Calculated properties

According to optB88-vdW on rev-vdW-DF2 geometries, an ordered monolayer of the phosphonic acid C6H7O3P (R-PO(OH)2 → RPO3H* + ½ H2, R = phenyl) on pristine (110) facet of Cu (4.46 molecules per nm², 2 per cell) (remark: not checked against measurements; a thicker slab binds a little more weakly; a proton has passed between the heads, so the equation gives their average form) has an energy change per molecule on reaction of the gas with the uncoated surface (negative if energy is released) of -2.40 eV.
At the rev-vdW-DF2 level, an ordered monolayer of the carboxylic acid C13H26O2 (R-COOH → RCOO* + ½ H2, R = dodecyl) on pristine RuAl(110) (3.19 molecules per nm², 2 per cell) (remark: not checked against measurements; r2SCAN+rVV10's magnetism here may be an artefact) shows an energy change per molecule on reaction of the gas with the uncoated surface (negative if energy is released) of -2.20 eV, an energy change per unit area on reaction of the gas with the uncoated surface (negative if energy is released) of -7.0 eV/nm² and a work function of the unfunctionalized surface of 4.95 eV.
According to r2SCAN+rVV10 on rev-vdW-DF2 geometries, an ordered monolayer of the alkene C8H7F9 (Si-H* + R-CH=CH2 → Si-CH2CH2R*, R = 1H,1H,2H,2H-perfluorohexyl) on H-passivated Si(111) surface with one H per top-layer Si (2.23 molecules per nm², 2 per cell) (remark: not checked against measurements) has an energy change per molecule on reaction of the gas with the uncoated surface (negative if energy is released) of -1.95 eV.
According to BEEF-vdW on rev-vdW-DF2 geometries, an ordered monolayer of the phosphonic acid C6H2F5O3P (R-PO(OH)2 → RPO3H* + H*, R = pentafluorophenyl, H* on a surface anion) on pristine GaN(10-10) (2.43 molecules per nm², 2 per cell) (remark: not checked against measurements; protons moved, so the layer isn't quite the equation's product) has an energy change per molecule on reaction of the gas with the uncoated surface (negative if energy is released) of -5.13 eV.
According to BEEF-vdW on rev-vdW-DF2 geometries, an ordered monolayer of the carboxylic acid C19H38O2 (R-COOH → RCOO* + ½ H2, R = octadecyl) on pristine (111) facet of Pt (4.28 molecules per nm², 2 per cell) (remark: not checked against measurements) has an energy change per molecule on reaction of the gas with the uncoated surface (negative if energy is released) of -1.06 eV and a work function of the unfunctionalized surface of 5.92 eV.
According to BEEF-vdW on rev-vdW-DF2 geometries, an ordered monolayer of the phosphonic acid C12H27O3P (R-PO(OH)2 → RPO3* + H2, R = dodecyl) on bare Ni(111) (3.85 molecules per nm², 1 per cell) (remark: not checked against measurements) has an energy change per molecule on reaction of the gas with the uncoated surface (negative if energy is released) of -0.74 eV and a work function of the unfunctionalized surface of 5.28 eV.
According to rev-vdW-DF2, an ordered monolayer of the aminosilane C11H19NSi (O-H* + R-SiMe2(NMe2) → O-SiMe2R* + HNMe2, R = benzyl) on (0001) face of 4H-SiC fully covered with OH, one on each surface Si atom (2.04 molecules per nm², 1 per cell) (remark: not checked against measurements; on the hexagonally stacked one of this polytype's two terraces) has an energy change per molecule on reaction of the gas with the uncoated surface (negative if energy is released) of -0.57 eV and an energy change per unit area on reaction of the gas with the uncoated surface (negative if energy is released) of -1.2 eV/nm².
According to BEEF-vdW on rev-vdW-DF2 geometries, an ordered monolayer of the alkyne C12H5F17 (R-C≡CH → RCC* + ½ H2, R = 1H,1H,2H,2H-perfluorodecyl) on pristine (111) facet of Au (3.43 molecules per nm², 1 per cell) (remark: not checked against measurements; without the herringbone reconstruction) has an energy change per molecule on reaction of the gas with the uncoated surface (negative if energy is released) of -0.26 eV and a work function of the unfunctionalized surface of 5.37 eV.
At the rev-vdW-DF2 level, an ordered monolayer of the sulfonic acid C12H26O3S (R-SO3H → RSO3* + H*, R = dodecyl, H* on a surface anion) on clean (001) surface of monoclinic ZrO2 (2.48 molecules per nm², 2 per cell) (remark: not checked against measurements; the surface may rebuild to a lower form; includes a rearrangement of the surface) shows an energy change per molecule on reaction of the gas with the uncoated surface (negative if energy is released) of -3.62 eV and an energy change per unit area on reaction of the gas with the uncoated surface (negative if energy is released) of -9.0 eV/nm².
According to BEEF-vdW on rev-vdW-DF2 geometries, an ordered monolayer of the amine C10H6F17N (R-NH2 → RNH2*, R = 1H,1H,2H,2H-perfluorodecyl) on bare tetragonal SrTiO3(001), TiO2-ended (3.3 molecules per nm², 1 per cell) (remark: not checked against measurements) has an energy change per molecule on reaction of the gas with the uncoated surface (negative if energy is released) of -1.66 eV.
At the BEEF-vdW on rev-vdW-DF2 geometries level, an ordered monolayer of the phosphonic acid C6H6F9O3P (R-PO(OH)2 → RPO3H* + H*, R = 1H,1H,2H,2H-perfluorohexyl, H* on a surface anion) on bare AlN(10-10) (2.59 molecules per nm², 2 per cell) (remark: not checked against measurements; protons moved, so the layer isn't quite the equation's product) shows an energy change per molecule on reaction of the gas with the uncoated surface (negative if energy is released) of -6.59 eV.
At the r2SCAN+rVV10 on rev-vdW-DF2 geometries level, an ordered monolayer of C6H6O (R-OH → RO* + H*, R = phenyl, H* on a surface anion) on bare anatase TiO2(101) (5.17 molecules per nm², 2 per cell) (remark: not checked against measurements) shows an energy change per molecule on reaction of the gas with the uncoated surface (negative if energy is released) of -1.22 eV.